DFT results

formula	space group	functional	thin-film sensor figure of merit (FOM) under substrate clamping [GV/m]
Zn3MnS4	P3m1, trigonal	derived from Berry phases under strain for piezoelectricity (r2SCAN+rVV10, with HSE06's ε∞)	3.4
Zn3MnSe4	P-43m, cubic	derived from Berry phases under strain for piezoelectricity (r2SCAN+rVV10, with HSE06's ε∞)	0.7